Calculated properties

Q: What does harmonic transition-state theory on optB88-vdW//rev-vdW-DF2 give for CH<sub>3</sub>C(C)C* → CH<sub>3</sub>CC* + C* on Ru(0001) (remark: the same calculation in rev-vdW-DF2 missed its lab check on barriers)?
A: The log10 of the forward rate constant in s⁻¹ (200 °C) is 5.1, the log10 of the forward rate constant in s⁻¹ (300 °C) is 6.5, the log10 of the forward rate constant in s⁻¹ (400 °C) is 7.6 and the log10 of the backward rate constant in s⁻¹ (300 °C, per site at unit coverages) is 3.6.

Q: What does harmonic transition-state theory on rev-vdW-DF2 give for CH<sub>3</sub>Cl(a) → CH<sub>3</sub>(a) + Cl(a) on the Mo(111) facet (remark: this method missed its lab check on barriers)?
A: The log10 of the forward rate constant in s⁻¹ (200 °C) is 9.8, the log10 of the forward rate constant in s⁻¹ (300 °C) is 10.2, the log10 of the forward rate constant in s⁻¹ (400 °C) is 10.5, the log10 of the backward rate constant in s⁻¹ (300 °C, per site at unit coverages) is -10.3 and the log10 of the reaction probability per collision from the gas (300 °C) is -0.2.